First-principles data

Q: What does PBEsol give for Ta₂WCN₂(010) surface in Amm2, no. 38 (7.3 Å thick)?
A: The surface energy is 3.70 J/m2.

Task: estimate the PBE result for the point defect C_N (site 1 of 3) in ordered Hf₀.₆Ti₀.₄N in C2/m, no. 12 (1-in-15 replacement).
Answer: substitution energy 1.11 eV

Task: estimate the r2SCAN+rVV10 result for the point defect Hf_Nb in NbVO₅ in Cm, no. 8 (1-in-4 replacement).
Answer: calculated gap between filled and empty levels 0.987 eV

Task: estimate the WC result for the point defect Pb_Li (3-fold site) in Li₈SnO₆ (octalithium stannate) in R3̄, no. 148 (12.5% Pb substitution) (remark: doubtful: the moment doesn't fit the electron count, so bands are partly filled on this k-mesh).
Answer: net spin moment of the cell 0.634 μB and largest spin moment on one atom 0.145 μB